Calculated properties

compound	experimental value	functional	remark	result
hexagonal MoP (10-11) covered by orthorhombic PtSi (011)	-	r2SCAN+rVV10	-	interfacial work of separation 2.74 J/m²; minimum distance across the interface d_min 2.27 angstrom; ΔΦ (PtSi relative to MoP) 0.58 eV
hexagonal CrSb (10-11) covered by tetragonal NbTe4 (100)	-	r2SCAN+rVV10	-	interfacial work of separation 1.24 J/m²; minimum distance across the interface d_min 2.53 angstrom; ΔΦ (NbTe4 relative to CrSb) 1.19 eV
WSe2 on SnS	-	HSE06 with r2SCAN's spin-orbit shift	-	calculated energy gap of SnS 2.126 eV; calculated energy gap of WSe2 1.720 eV
yellow TlI (001) covered by trigonal Sb2Te (0001)	-	r2SCAN+rVV10	-	minimum distance across the interface d_min 3.49 angstrom; interface dipole barrier 0.05 eV
ferroelectric orthorhombic HfO2 (100) covered by monoclinic LuNbO4 (010)	-	r2SCAN+rVV10	-	interfacial work of separation 3.06 J/m²; minimum distance across the interface d_min 2.19 angstrom; interface dipole barrier -0.45 eV
Ru(0001) on CaTiO3(001) (orthorhombic perovskite structure)	-	r2SCAN+rVV10	this method failed a lab check: a work of adhesion's change between two substrates	interfacial work of separation 1.41 J/m²; metal–substrate work of adhesion W_a (not exceeding 2σ_metal) 1.41 J/m²; angle of contact 124 deg
monolayer antimonene on Cr(110)	-	r2SCAN+rVV10	-	work of adhesion W_adh for rigid separation 1.798 J/m²; equilibrium interlayer distance d_eq 2.392 angstrom; work function Φ of the contact 4.954 eV; VL shift on addition of the two-dimensional layer -0.611 eV
trigonal CaCd2P2 (10-11) covered by cubic YPt3 (100)	-	r2SCAN+rVV10	-	minimum distance across the interface d_min 2.30 angstrom; interface dipole barrier 1.76 eV
In (101)/monolayer GaS junction	-	r2SCAN+rVV10 with HSE06 band edges	this method failed a lab check: a barrier's change between two contacts, against spectra	n-type SBH 0.48 eV; p-type SBH 2.794 eV
Fm-3m Rh(100) on F-43m CdS(100)	Rh on CdS: Schottky barrier for electrons 0.75 eV (in hydrogen)	r2SCAN+rVV10 with HSE06 band edges	this method failed a lab check: a barrier's change between two metals on one substrate	n-type SBH 0.86 eV; p-type SBH 1.25 eV
junction between InAlP (31.25% In) and AlAsP (62.5% P) on GaAs(001)	-	HSE06 + spin-orbit coupling	-	conduction band offset ΔE_c (positive if lower in In0.3125Al0.6875P) -0.138 eV; valence band offset ΔE_v (positive if lower in AlAs0.375P0.625) -0.053 eV; calculated energy gap of In0.3125Al0.6875P 2.087 eV; calculated energy gap of AlAs0.375P0.625 1.895 eV
HfNi2Si2 on H-terminated diamond(001)	-	r2SCAN with HSE06 band edges	this method failed its lab check	n-type SBH 4.93 eV; p-type SBH 0.37 eV